CaZnPH (space group P3m1) by r2SCAN, averaged at 300 K => ⟨mh*⟩ 0.44 m0
SiC (space group P6_3/mmc) by r2SCAN+rVV10 => net magnetization 0.0 μB per atom
Ra5Ba (space group Cmmm), wavelength: 633, thickness: 10 by r²SCAN => chroma √(a*² + b*²) 8, fraction of incident solar radiation absorbed by a flat surface 41 %, visible light transmission (VLT) at 10 nm film thickness 41 %, photon-energy span of the hyperbolic band 0.00 eV, reflectivity difference ΔR between polarisations at λ = 633 nm 0 points
Be2TaN3 (space group P-3m1) by HSE06 => calculated minimum direct band gap 2.44 eV
K2MgPd2 (space group P-1) by r²SCAN => calculated energy gap 0.0 eV
LiBeGe (space group P-6m2) by PBE => D_calc 3.55 g/cm3, formation energy ΔEcp relative to the most competing phases 114 meV/atom, E_coh 3.10 eV/atom, DOS at EF 0.22 per eV per atom
KAcSn2O6 (space group R32) by HSE06 => calculated minimum direct band gap 3.23 eV
InAlSiS4 (space group I222) by r2SCAN+rVV10 => D_calc 2.85 g/cm3, formation energy ΔEcp relative to the most competing phases 25 meV/atom, E_coh 4.23 eV/atom
LiPd2Pb (space group Fm-3m) by PBEsol, harmonic => lowest non-acoustic phonon frequency at Γ using the PBEsol functional (negative values denote imaginary modes) 104 cm-1, PBEsol maximum zone-center phonon frequency without the nonanalytic term 324 cm-1, lowest cell-doubling zone-boundary phonon frequency from PBEsol (imaginary frequencies given as negative) 19 cm-1, GGA-PBEsol frequency of the leading phonon instability (negative, 0 if absent) -24 cm-1, PBEsol highest phonon frequency ω_max 325 cm-1
Ca2AuGe (space group Amm2) by PBEsol => mean atomic volume 24 Å^3/atom
SrPd5 (space group P6/mmm) by r²SCAN => phonon-limited resistivity at 300 K along the most conductive direction (r2SCAN) 17.35 μΩ cm, ρ_max/ρ_min over crystal directions in r2SCAN 1.31, phonon-limited resistivity at 77 K from the Ziman formula (r2SCAN) 4.14 μΩ cm, r2SCAN relative temperature coefficient of the electron-phonon resistivity, d(ln ρ)/dT, at 300 K 0.347 % per K, Drude relaxation time at 300 K (r2SCAN) 10.9 fs, plasma energy ħω_p (r2SCAN) 4.67 eV
Cs2UO4 (space group I4/mmm) by r²SCAN => mean atomic volume 21 Å^3/atom